{"formula": "amorphous InGaZnO4 of low density (5.24 g/cm³)", "case": "Zn atom (bonded to 4 O and 1 H; to 4 O without the defect; 1.94 Å from the defect) at an O vacancy holding one H (charge -1; as H on metal; the missing O was bonded to 1 In, 2 Ga and 1 Zn; nearest metals Zn at 1.6 Å, In at 2.0 Å, Ga at 2.3 Å, In at 3.2 Å and Ga at 3.4 Å)", "xc": "DFT (r2SCAN)", "remark": "not checked against measurements; a learned potential made the glass; it may ionize in a larger cell; metals trap two of the electrons, and in HSE06 such forms are almost never as stable as charge +1; without the cell's charged background, about 0.2 eV higher per unit of positive charge; with the core hole its sign may differ", "initial-state Zn 1s binding-energy shift (relative to its element's mean in the defect-free film) [eV]": -0.10, "initial-state Zn 1s binding-energy shift (relative to the same atom without the defect) [eV]": -0.37}
{"formula": "polar orthorhombic zirconia", "case": "Pt(Zr) defect", "xc": "r2SCAN with HSE06 band edges", "lowest stable charge [e]": -4}
{"formula": "HfO2:Zr (Pca2₁, Zr on 50% of cation sites)", "case": "fully relaxed at zero stress, one Hf16Zr16O64 special quasirandom structure, uniform switching path that exchanges the polar and spacer layers", "xc": "DFT (LDA)", "remark": "the same calculation in r2SCAN+rVV10 missed its lab check; another path to the same state is lower; real films switch at far lower fields", "intrinsic coercive field from the path's steepest slope (forward) [MV/cm]": 21.9, "intrinsic coercive field from the path's steepest slope (backward) [MV/cm]": 21.9}
{"formula": "Zn_4 on clean Ti-terminated TiN(111)", "case": "without surface reaction", "xc": "RPBE", "remark": "the same calculation in r2SCAN+rVV10 missed its lab check; a larger cell may hold a lower, longer shape; the program warned about an electronic state; the slab's magnetism may be an artefact", "energy of the heaped or upright form less the flat-lying form [eV]": 0.78}
{"formula": "a-InGaZnO (In:Ga:Zn = 1:3:2)", "case": "O atom (bonded to 2 Ga and 1 Zn; 3.02 Å from the defect) at an O vacancy (charge +2; the missing O was bonded to 2 Ga and 1 Zn; nearest metals Ga at 2.3 Å, Zn at 2.7 Å, Ga at 3.2 Å, Ga at 3.4 Å and Zn at 3.5 Å)", "xc": "LAK on r2SCAN geometries", "remark": "such values missed their lab check; a learned potential made the glass", "quadrupole coupling C_Q of ¹⁷O [MHz]": 4.63}
{"formula": "amorphous MgAl2O4 network", "case": "reaction Al-O + H2O → Al-OH + H-O of one molecule with one Al-O bond, for one 1.84 Å Al–O bond chosen for a low-energy transition state, attacked Al bonded to 5 O, leaving O bonded to 2 Al and 1 Mg at 94° and 141° to that bond", "xc": "transition-state theory on r2SCAN+rVV10", "remark": "not checked against measurements; a learned potential made the glass; other bonds change too; may be several orders of magnitude too high; the search is unsure in glasses with a metal; includes the molecule's move from another atom, where it may react more easily; leaves out any barrier to the bond's final parting; no tunnelling or back reaction", "log10 of the rate constant in s⁻¹ (once the molecule is beside the bond, 25 °C)": 5.5}
{"formula": "the gas-phase dissociative electron attachment e⁻ + AlCl2(OCH2CF3) → AlCl2⁻ + OCH2CF3", "xc": "PBE0-D3(BJ)//ωB97X-D3(BJ)", "remark": "not checked against measurements", "thermochemical threshold energy at 0 K [eV]": 2.51}
{"formula": "Cu2Al3", "sg": "P-3m1", "case": "(10-10) single crystal, transport along [-12-10], fully diffuse surface scattering (p = 0)", "xc": "r2SCAN + a Boltzmann size-effect model", "remark": "not checked against measurements; its bulk resistivity comes from a calculation that missed its lab check", "square-wire resistivity at 295 K (5 nm wide) [μΩ cm]": 35.4, "square-wire resistivity at 295 K (10 nm wide) [μΩ cm]": 20.7, "square-wire resistivity at 295 K (20 nm wide) [μΩ cm]": 13.2}